When aluminum on the indium site (Al<sub>In</sub>) in bixbyite indium oxide (charge +1, spin 1/2, on the In site with 6 O at a mean 2.19 Å, about C2 symmetry, nucleus: In with 5 O at 2.11 to 2.19 Å, 2.53 Å from the atom with the most spin, mean of 2 alike) is calculated with HSE06 (remark: the isotropic part lacks core polarization), the principal ¹¹⁵In hyperfine value (smallest in size) is -124 MHz, the principal ¹¹⁵In hyperfine value (middle in size) is -132 MHz and the principal ¹¹⁵In hyperfine value (largest in size) is -133 MHz. We ran HSE06 on an oxygen–hafnium defect pair (O<sub>i</sub>–Hf<sub>In</sub>) in IGZO (P2/m) (Ga and Zn ordered in rows, charge 0, spin 1/2, on the In site with 6 O at a mean 2.19 Å, about Cs symmetry, nucleus: In with 6 O at 2.09 to 2.25 Å, 4.45 Å from the atom with the most spin, mean of 2 alike) (remark: this charge is never the stable one; the isotropic part lacks core polarization) and found that its principal ¹¹⁵In hyperfine value (smallest in size) is 10.0 MHz, its principal ¹¹⁵In hyperfine value (middle in size) is 10.2 MHz and its principal ¹¹⁵In hyperfine value (largest in size) is 15.2 MHz. When a vacancy of In next to a vacancy of P in zinc-blende InP (F-43m) (charge -1, spin 1/2, about C3v symmetry, nucleus: In with 4 P at 2.56 to 2.58 Å, 4.01 Å from the atom with the most spin, mean of 6 alike) is calculated with HSE06 (remark: this charge is never the stable one; the isotropic part lacks core polarization), the principal ¹¹⁵In hyperfine value (smallest in size) is 35.0 MHz, the principal ¹¹⁵In hyperfine value (middle in size) is 35.7 MHz and the principal ¹¹⁵In hyperfine value (largest in size) is 42.4 MHz.